First-principles data

cubic ordered GaSb$_{0.75}$P$_{0.25}$ in P$\bar{4}$3m, -3% uniaxial strain along [111] / r2SCAN / average volume per atom 26.0 A^3/atom
L12 CrNi$_{3}$ in Pm$\bar{3}$m / PBEsol / lowest zone-centre optic mode frequency (negative when imaginary) 219.2 1/cm
rhombohedral InAl$_{3}$N$_{3}$As in R3m, +0.75% biaxial strain in the (0001) plane / HSE12s+SOC / DOS within ~0.2 eV of E$_{F}$ 0.079 states/eV per atom / strain energy E$_{s}$ 1.533 meV per atom / mean in-plane stress (negative in compression) 2.150 GPa
orthorhombic Ba-Ga-Sn compound Ba$_{2}$GaSn in Amm2 / r2SCAN+D3(BJ) / DOS within ~0.2 eV of E$_{F}$ 0.718 states/eV per atom / mean magnitude of the group velocity on the Fermi surface 2.196 10⁵ m/s
cubic Hf-Zn compound HfZn$_{3}$ in Pm$\bar{3}$m / MACE-MPA-0 (machine-learned potential) (remark: without LO-TO splitting) / highest optical phonon frequency at Γ 163 1/cm
monoclinic antimony pentaselenide in C2/c / MACE-MPA-0 (machine-learned potential) (remark: without LO-TO splitting) / highest optical phonon frequency at Γ 226 1/cm
tetragonal Ti-Rh-Ga compound TiRh$_{2}$Ga in I4/mmm / PBEsol / formation energy per atom -0.90 eV per atom
cubic Sr-Pd-Cu compound SrPdCu$_{4}$ in F$\bar{4}$3m / LDA (remark: doubtful: it includes the strain energy of another functional's geometry) / formation energy per atom -0.07 eV per atom
monoclinic potassium thorium copper sulfide K$_{2}$ThCu$_{2}$S$_{4}$ in C2/m, at 6 GPa / HISS / average volume per atom 20.9 A^3/atom
tetragonal Ag-Cu-Ga compound AgCu$_{2}$Ga in P4/mmm / HSE06 (remark: doubtful: it relaxed to a cell whose proportions differ from the given one's by over 8%) / bulk modulus B$_{0}$ 108 GPa
tetragonal gold cadmium aluminum selenide AuCd$_{2}$AlSe$_{4}$ in I$\bar{4}$2m / N12 (remark: without LO-TO splitting) / highest optical phonon frequency at Γ 339 1/cm
trigonal Rb$_{3}$BrI$_{2}$ in P$\bar{3}$m1 / PBEsol / formation energy per atom -1.71 eV per atom
tetragonal titanium vanadium germanide TiVGe in P4/nmm / r2SCAN+rVV10 / average volume per atom 14.9 A^3/atom
tetragonal Al$_{4}$BP$_{5}$ in I$\bar{4}$m2 / CAM-B3LYP / calculated minimum direct energy gap 4.676 eV
Sc2C in P-3m1, +1% biaxial strain in the (0001) plane, other dimensions held / WC (remark: without LO-TO splitting) / highest optical phonon frequency at Γ 462 1/cm
Sr2P2O2S3 in C2/m / MACE-MPA-0 (machine-learned potential) / formation energy per atom -1.52 eV per atom
monoclinic ordered Mg$_{0.5}$Hg$_{0.5}$Te$_{0.75}$Se$_{0.25}$ in Cm / HSE06 / formation energy per atom -0.71 eV per atom
monoclinic lutetium aluminum chloride LuAlCl$_{6}$ in C2 / MACE-MPA-0+D3(BJ) (machine-learned potential) / average volume per atom 25.5 A^3/atom
hexagonal Ca$_{2}$Rh$_{6}$GaSnGe$_{2}$ in P$\bar{6}$m2 / r2SCAN+D3(BJ)+SOC / formation energy per atom -0.68 eV per atom
trigonal Sr-Au-Ag-Zn compound SrAu$_{2}$AgZn$_{2}$ in P$\bar{3}$m1 / PBEsol / lowest zone-centre optic mode frequency (negative when imaginary) 54.77 1/cm / phonon-limited in-plane resistivity ρ$_{ab}$ at 300 K 8.871 μΩ-cm / c-axis ρ$_{e}$-ph at 300 K 25.33 μΩ-cm / electron-phonon mass enhancement parameter λ 0.321 / mean free path of electrons at 300 K 12.61 nm
tetragonal Y-Co-Ni compound Y$_{3}$Co$_{2}$Ni in P4/mmm / optB86b-vdW / net magnetic moment μ 0.17 μ_B/atom
CaPtGa6 in P4/mmm / HSE06 / calculated band gap E$_{g}$ 0.00 eV
orthorhombic zirconium platinum silicide Zr$_{2}$PtSi$_{2}$ in Immm / SevenNet-0 (machine-learned potential) / lowest zone-centre optic mode frequency (negative when imaginary) 88.69 1/cm
Ge7C in Pm / r2SCAN / average volume per atom 19.8 A^3/atom